the Al adatom on Al/Ni-terminated D513 Ni2Al3(01-11), ideal cut, lowest-energy termination by PBEsol + transition-state theory with r²SCAN vibrations (remark: the same calculation in r2SCAN missed its lab check on pure metals' adatoms; this ideal face wouldn't be stable in equilibrium) => log10 of the defect diffusion coefficient along [100] in cm²/s at 300 °C -6.3, common logarithm of the surface mass-transport product δD (cm³/s) for diffusion along [100] in stoichiometric material at 100 °C -19.8, common logarithm of the surface mass-transport product δD (cm³/s) for diffusion along [100] in stoichiometric material at 300 °C -16.5, common logarithm of the surface mass-transport product δD (cm³/s) for diffusion along [100] in stoichiometric material at 400 °C -15.6
single Al adatom on the Al-terminated (111) surface of C15-Al2Lu, ideal surface with the energetically preferred termination by r²SCAN + transition-state theory with r²SCAN vibrations (remark: this method missed its lab check on pure metals' adatoms; uses lower magnetic states in which it wasn't relaxed) => log10 D_defect (cm²/s) at 300 °C -9.5, log10 of the surface-layer thickness–diffusivity product for mass transport (δD, cm^3 s^-1), 100 °C, at exact stoichiometry -33.8, log10 of the surface-layer thickness–diffusivity product for mass transport (δD, cm^3 s^-1), 300 °C, at exact stoichiometry -25.3, log10 of the surface-layer thickness–diffusivity product for mass transport (δD, cm^3 s^-1), 400 °C, at exact stoichiometry -22.9
PtAl [#198], substitutional Pt on the Al sublattice paired with a single Al vacancy by r²SCAN + transition-state theory with r²SCAN vibrations (remark: this method missed its lab check on diffusion in compounds) => log10(D_defect / cm² s⁻¹) at 300 °C -12.5
HfAl [#63], interstitial Al (Al_i) by PBEsol + transition-state theory with r²SCAN vibrations (remark: the same calculation in r2SCAN missed its lab check on diffusion in compounds) => log10(D_defect,c / cm² s⁻¹) at 300 °C -13.7
the Si adatom on Si-terminated ThSi2-type LaSi2(101), top atoms shifted to the lowest form found in the cut's own cell by RPBE + transition-state theory with r²SCAN vibrations (remark: the same calculation in r2SCAN missed its lab check on pure metals' adatoms; a lower path may exist) => log10 of the single-defect diffusivity transverse to [010] in cm² s⁻¹ at 300 °C -9.6, log10 of the mass-transfer surface diffusivity δ_s·D_s in cm^3/s across [010] at 100 °C, stoichiometric composition -24.8, log10 of the mass-transfer surface diffusivity δ_s·D_s in cm^3/s across [010] at 300 °C, stoichiometric composition -19.1, log10 of the mass-transfer surface diffusivity δ_s·D_s in cm^3/s across [010] at 400 °C, stoichiometric composition -17.5
Al4Ca [#139], aluminum–calcium divacancy by RPBE + transition-state theory with r²SCAN vibrations (remark: the same calculation in r2SCAN missed its lab check on diffusion in compounds; a lower path may exist; an unusually small prefactor, for which the harmonic approximation is untested) => log10 D_defect (cm²/s) at 300 °C, in-plane (⊥ c) -15.6
vacancy on the Al sublattice at the Al-terminated (001) facet of D0_22-ordered Al3Hf, as-cleaved surface cell kept, top atoms shifted to the lowest minimum found by r²SCAN + transition-state theory with r²SCAN vibrations (remark: this method missed its lab check on pure metals' adatoms) => log10 D_defect (cm²/s) at 300 °C -6.2, log10 of the surface-layer thickness–diffusivity product for mass transport (δD, cm^3 s^-1), 100 °C, at exact stoichiometry -18.8, log10 of the surface-layer thickness–diffusivity product for mass transport (δD, cm^3 s^-1), 300 °C, at exact stoichiometry -15.8, log10 of the surface-layer thickness–diffusivity product for mass transport (δD, cm^3 s^-1), 400 °C, at exact stoichiometry -15.0
CuAl2 [#140], substitutional Cu on the Al sublattice paired with a single Al vacancy by RPBE + transition-state theory with r²SCAN vibrations (remark: the same calculation in r2SCAN missed its lab check on diffusion in compounds; a lower path may exist) => log10(D_defect,c / cm² s⁻¹) at 300 °C -7.2
Ru2Al3 [I4/mmm], Ru vacancy by RPBE + transition-state theory with r²SCAN vibrations (remark: the same calculation in r2SCAN missed its lab check on diffusion in compounds; uses lower magnetic states in which it wasn't relaxed) => log10 D_defect (cm²/s) at 300 °C, in-plane (⊥ c) -22.6
NiSi2 [#225], Ni vacancy (V_Ni) by PBEsol + transition-state theory with r²SCAN vibrations (remark: the same calculation in r2SCAN missed its lab check on diffusion in compounds) => log10(D_defect / cm² s⁻¹) at 300 °C -19.6
adsorbed Si atom on I4/mmm Pt2Si(001) with Si termination, ideal surface with the energetically preferred termination by RPBE + transition-state theory with r²SCAN vibrations (remark: the same calculation in r2SCAN missed its lab check on pure metals' adatoms; this ideal face wouldn't be stable in equilibrium) => log10 D_defect (cm²/s) at 300 °C -4.8, log10 of the surface-layer thickness–diffusivity product for mass transport (δD, cm^3 s^-1), 100 °C, at exact stoichiometry -37.5, log10 of the surface-layer thickness–diffusivity product for mass transport (δD, cm^3 s^-1), 300 °C, at exact stoichiometry -28.1, log10 of the surface-layer thickness–diffusivity product for mass transport (δD, cm^3 s^-1), 400 °C, at exact stoichiometry -25.5
AuAl [P21/m], interstitial Au, cell with β = 92° by PBEsol + transition-state theory with r²SCAN vibrations (remark: the same calculation in r2SCAN missed its lab check on diffusion in compounds) => decadic logarithm of the defect diffusivity in cm²/s at 300 °C, across (100) -10.0
adatom of silicon on the MnP-type IrSi(010) surface terminated by both Ir and Si atoms, unreconstructed surface by RPBE + transition-state theory with r²SCAN vibrations (remark: the same calculation in r2SCAN missed its lab check on pure metals' adatoms; the perfect crystal would probably distort at 0 K; this ideal face wouldn't be stable in equilibrium; the crystal distorts easily, so it may depend on the cell) => log10 of the defect diffusion coefficient along [100] in cm²/s at 300 °C -9.0
Cu adatom on fcc Cu(311), unreconstructed surface by PBEsol + transition-state theory with r²SCAN vibrations (remark: the same calculation in r2SCAN missed its lab check) => log10 of the defect diffusion coefficient along [0-11] in cm²/s at 300 °C -5.5, log10(δD_s / cm³ s⁻¹) at 100 °C along [0-11] -18.3, log10(δD_s / cm³ s⁻¹) at 300 °C along [0-11] -15.5, log10(δD_s / cm³ s⁻¹) at 400 °C along [0-11] -14.7
vacancy left by removing one Ni atom from the Al/Ni-terminated (110) surface of CsCl-type NiAl, unreconstructed surface by PBEsol + transition-state theory with r²SCAN vibrations (remark: the same calculation in r2SCAN missed its lab check on pure metals' adatoms) => log10 of the single-defect diffusivity transverse to [001] in cm² s⁻¹ at 300 °C -17.4, log10 of the mass-transfer surface diffusivity δ_s·D_s in cm^3/s across [001] at 100 °C, stoichiometric composition -43.0, log10 of the mass-transfer surface diffusivity δ_s·D_s in cm^3/s across [001] at 300 °C, stoichiometric composition -31.3, log10 of the mass-transfer surface diffusivity δ_s·D_s in cm^3/s across [001] at 400 °C, stoichiometric composition -28.1
vacancy left by removing one Si atom from the Si-terminated (021) surface of C49 HfSi2, unreconstructed surface by RPBE + transition-state theory with r²SCAN vibrations (remark: the same calculation in r2SCAN missed its lab check on pure metals' adatoms; another, rearranged cut of this plane is lower; this ideal face wouldn't be stable in equilibrium) => log10 of the defect diffusion coefficient along [100] in cm²/s at 300 °C -9.6, common logarithm of the surface mass-transport product δD (cm³/s) for diffusion along [100] in stoichiometric material at 100 °C -29.4, common logarithm of the surface mass-transport product δD (cm³/s) for diffusion along [100] in stoichiometric material at 300 °C -22.6, common logarithm of the surface mass-transport product δD (cm³/s) for diffusion along [100] in stoichiometric material at 400 °C -20.7